Calculated properties

Q: What does r2SCAN+rVV10 + harmonic transition-state theory on rescaled r2SCAN geometries and vibrations give for H migration by the interstitial mechanism in HfB2 in P6/mmm (no tunneling, in the fastest direction, within the (001) plane, under 1 bar of H2, as if the solution stayed dilute and no compound formed) (remark: not checked against measurements)?
A: The log10 P (permeability in atoms/m/s, T = 100 °C) is -12.8, the log10 P (permeability in atoms/m/s, T = 400 °C) is 1.2 and the log10 P (permeability in atoms/m/s, T = 800 °C) is 7.7.

Q: What does RPBE//r2SCAN+rVV10 give for the removal of one surface atom as SiF3(g) on Si(111)-F surface with 10.4 nm⁻² of additional adsorbed F on top of one F per top Si atom (1.15 nm² supercell) (remark: not checked against measurements; a rebuilt layer, which a real surface needn't reach; an upper bound)?
A: The energy of removal at the most favourable site found, using surface ligands where any are needed is 1.41 eV.

Q: What does r2SCAN ΔSCF on r2SCAN+rVV10 geometries give for an F atom (bonded to 2 Hf of the surface) of the adsorbed product of the step WF6 → WF5* + F* on clean (-111) face of HfO2 in the monoclinic phase (surface concentration Γ = 0.76 nm⁻²) (remark: its lab check passed, but had no case like this; the product may have lower forms)?
A: The binding energy Eb of the fluorine 1s level with respect to the vacuum level of the surface without adsorbates (calibrated to one measured line) is 689.39 eV.

Task: estimate the r2SCAN-D4/SMD//B3LYP-D4 result for the aqueous cleavage of the Si-Sb bond of SiH2(OH)-SbH2 (a cluster model of antimony-doped silicon) by F⁻ with NH4⁺ (explicit solvation by 3 extra waters, 1 molar etchant in preassociated form, associative channel) (remark: this method missed its lab check).
Answer: free energy of the pre-reaction complex with respect to the isolated reactants at 25 °C 16.5 kJ/mol, free-energy difference at 25 °C (first intermediate, an adduct, minus separated reactants) 19.6 kJ/mol, Gibbs free energy of the second intermediate (bond cleaved, new group on the central atom) relative to the separated reactants at 25 °C 6.4 kJ/mol, G(TS3, H transfer) − G(isolated reactants) at 25 °C 11.6 kJ/mol and ΔGPC relative to isolated reactants (T = 25 °C) -47.1 kJ/mol

Q: What does HSE06 on r2SCAN geometries give for the O atom (of those within 4 Å) whose 1s level changes most at an O vacancy holding one H (charge +1) in non-crystalline In–Ga–Zn oxide with [In]:[Ga]:[Zn] = 1:3:2 (remark: such values missed their lab check; a learned potential made the glass; some sites include a lasting rearrangement of the glass)?
A: The site-averaged magnitude of C_Q for ¹⁷O coordinated to 1 In and 2 Ga (3 sites) is 5.29 MHz and the mean ¹⁷O abs(C_Q), 3 sites bonded to 1 In, 2 Ga and 1 Zn is 3.27 MHz.

Task: estimate the DFT-HSE06 result for the C-Sc pair (C_O–Sc_Zr) in monoclinic zirconia (charge-state-specific ground-state geometry) (remark: the pair may not be bound; not checked against measurements).
Answer: change in defect formation energy at -1.5% volumetric strain under hydrostatic deformation, charge state -3, Fermi level at the VBM 199 meV, change in defect formation energy at +1.5% volumetric strain under hydrostatic deformation, charge state -3, Fermi level at the VBM -138 meV, strain-induced shift in formation energy under -2% in-plane biaxial strain on (001), q = -3, EF = E_VBM 564 meV, strain-induced shift in formation energy under +2% in-plane biaxial strain on (001), q = -3, EF = E_VBM -387 meV, ΔEf (q = -3, EF = E_VBM) at -1% strain under uniaxial stress along [100] 171 meV and ΔEf (q = -3, EF = E_VBM) at +1% strain under uniaxial stress along [100] -161 meV

Task: estimate the LAK on r2SCAN geometries result for an O atom (bonded to 3 In and 1 Ga; 3.69 Å from the defect) at interstitial H (charge -1; as H on metal; nearest metals Zn at 1.8 Å, In at 1.9 Å, Ga at 2.6 Å, Ga at 3.0 Å and In at 3.0 Å) in non-crystalline In–Ga–Zn oxide with [In]:[Ga]:[Zn] = 3:2:1 (remark: such values missed their lab check; a learned potential made the glass; usually not the lowest form at this charge).
Answer: ¹⁷O quadrupolar coupling constant C_Q -3.56 MHz

Task: estimate the rev-vdW-DF2 result for the reaction Al(acac)(CH3)2* → Al(acac)(CH3)* + CH3* on Ru(10-11) (acac: acetylacetonate).
Answer: Al-C bond length in the transition state (breaking bond) 2.75 angstrom, magnitude of the TS imaginary frequency with the slab atoms held fixed 80 cm⁻¹, net Bader charge of the adsorbate at the transition state -0.40 e and ZPE correction to the forward barrier -0.03 eV

Q: What does ωB97X-D3(BJ) give for gaseous SbH2(OtBu) (name: (tert-butoxo)dihydridoantimony)?
A: The ZPE is 3.824 eV.

Q: What does rev-vdW-DF2 give for solid Cr(py)(CO)3 (molecular crystal, space group P21/c, 4 formula units per primitive cell) (remark: this method missed its lab check on differences between like compounds)?
A: The zero-point energy change on sublimation is -4.7 kJ/mol.

Task: estimate the RPBE//rev-vdW-DF2 result for CH2CHCHC on the Al-terminated (10-11) surface of Ni2Al3 (remark: the same calculation in rev-vdW-DF2 missed its lab check).
Answer: ΔEf [CH4(g)/H2(g) reference] 4.39 eV

Task: estimate the binary-encounter-Bethe (BEB) theory on G0W0 levels//ωB97X-D3(BJ) result for gaseous Cr(acac)2 (name: bis(acetylacetonato)chromium) (remark: not checked against measurements).
Answer: maximum total EI cross section 36.4 Å² and electron energy at the peak of the ionisation cross section 80 eV

Task: estimate the r2SCAN+rVV10 result for a Si dangling bond (backed by two Si and one O) near the interface of HfSiO4 on Si(001) (0.6 Å into the Si from interface 2, the lower (001) face of Si against HfSiO4, total charge 0, reaction: Si-Cl + H2O → Si-OH + HCl) (remark: one path at one site in one model; not checked against measurements).
Answer: reaction energy, ΔE 1.38 eV

Task: estimate the PBE0-D3(BJ)//ωB97X-D3(BJ) result for the post-reaction complex for the gas-phase ligand metathesis GeH2Cl2 + AlH3 → GeH3Cl + AlH2Cl (S = 0) (remark: not checked against measurements).
Answer: relative enthalpy at 298 K (vs. separated reactants) -142.1 kJ/mol

Q: What does PBEsol on r2SCAN geometries give for Bi solute in cubic nickel monoaluminide (NiAl) in Pm-3m (chemical potentials bounded by the elemental phases or spontaneous vacancy formation, competing compounds not considered) (remark: the same calculation in r2SCAN missed its lab check; this route is in doubt)?
A: The activation energy for Al-vacancy-mediated diffusion at equilibrium under Ni-rich conditions, referenced to the most stable site is 2.40 eV and the activation energy for Al-vacancy-mediated diffusion at equilibrium under Al-rich conditions, referenced to the most stable site is 3.52 eV.

Q: What does PBEsol on r2SCAN geometries give for Sc on Ti's site in TiAl3 in I4/mmm (rich limits set by the pure elements or spontaneous vacancies, ignoring other compounds) (remark: not checked against measurements)?
A: The solution energy of Sc under Ti-rich conditions, relative to bulk Sc is 0.27 eV and the solution energy of Sc under Al-rich conditions, relative to bulk Sc is -1.35 eV.

Task: estimate the r2SCAN+rVV10 result for the reaction HCl(g) → HCl(surface, split or whole) on Ge(100)-(2×1):H (one H on each dimer atom) after adsorbing 4.7 HCl per nm² (1.28 nm² supercell) (remark: this method missed its lab check on metals; a rebuilt layer, which a real surface needn't reach).
Answer: average ΔE of reaction over the coverage range from zero to the present coverage -0.48 eV and average reaction energy from 3.1 per nm² to this coverage -0.40 eV

Q: What does HSE06 on r2SCAN geometries give for an In atom (bonded to 6 O at 2.14 to 2.58 Å) in amorphous In-Ga-Zn oxide (In:Ga:Zn = 1:1:2) (defect-free, quenched sample 7) (remark: such values missed their lab check, which had only other elements; a learned potential made the glass)?
A: The C_Q (e²qQ/h) of ¹¹⁵In is 247 MHz.

Q: What does HSE06-D3(BJ)//r2SCAN+rVV10 with a ωB97M-V cluster correction give for the etch step (*Ge)(*Si)(*SiH)Ge(OH) + H2O(g) + H2O(g) → (*Si)(*SiH)Ge(OH)2 + *GeH + H2O(g) (H2O breaking the Ge-Ge back bond, with a second H2O as the proton's relay) on H/Si0.5Ge0.5(100)-(2×1) at a coverage of one H on each dimer atom (Ge site, starting neighbours O 1.81 Å, Si 2.40 Å, Si 2.47 Å, Ge 2.45 Å, the 2.45 Å bond breaks, 1.22 nm² surface cell) (remark: not checked against measurements; one random arrangement of the alloy)?
A: The coadsorption energy E_coads of both reactant molecules (negative = bound) is -0.92 eV, the net energy change from isolated reactants to isolated products is 0.57 eV, the reaction energy from separated reactants to adsorbed products is 0.11 eV and the desorption energy of the gas-phase product is 0.46 eV.

Q: What does HSE06-D3(BJ)//r2SCAN+rVV10 with a ωB97M-V cluster correction give for the reaction O-Ti(OEt)3* + H → O-Ti(OEt)2* + EtOH (ligand's removal by a hydrogen atom; following O-H* + Ti(OEt)4 → O-Ti(OEt)3* + EtOH; the grafted Ti is bonded to one O of the surface) on α-cristobalite SiO2(101) with 4.9 single silanols per nm² (1.63 nm² cell) (remark: not checked against measurements)?
A: The energy of adsorption of the unreacted species (exothermic taken as negative) is 0.07 eV, the net energy change from isolated reactants to isolated products is -0.74 eV, the reaction energy from isolated reactants to adsorbed products (before desorption) is -1.46 eV and the desorption energy E_des of the gaseous product is 0.71 eV.

Q: What does DFT-PBEsol give for an Ag adatom on Ir(100) (remark: the same calculation in r2SCAN+rVV10 missed its lab check on metal adatoms)?
A: The adsorption energy relative to the free atom (negative = bound) is -3.446 eV.

Task: estimate the DFT-HSE06 result for the La-La pair (La_Al–La_Al) in corundum (alumina) (charge -1, spin 1/2, about C1 symmetry, nucleus: La with 10 O at 2.18 to 3.04 Å, part of the defect and with the most spin).
Answer: N↑ − N↓ in the atom's Voronoi cell 0.299 electrons, s-orbital spin population in the atom's PAW sphere 0.004 electrons, p contribution to the site's PAW-sphere spin magnetisation 0.009 electrons, integrated d spin density inside the atomic PAW sphere 0.194 electrons and Nf↑ − Nf↓ in the atom's PAW sphere 0.053 electrons

Task: estimate the CCSD(T)//ωB97X-D3(BJ) result for the gas-phase dissociation MgCl(NHtBu) → MgCl + NHtBu (remark: not checked against measurements).
Answer: energy required to break the bond at T = 0 K 3.39 eV

Task: estimate the ωB97X-D3(BJ) result for the TS for gas-phase activation of CH3CH2I by CuI via oxidative addition to form Cu(C2H5)I2 (via the spin-triplet route).
Answer: unsigned imaginary frequency νi 306 cm⁻¹, additional inter-reactant I–I bond distance 3.61 angstrom, iodine–iodine Mayer bond order for the additional bond joining the two reactants 0.13, total Hirshfeld charge of the reactant 1 fragment -0.05 e and spin density summed over the first reactant's atoms 1.34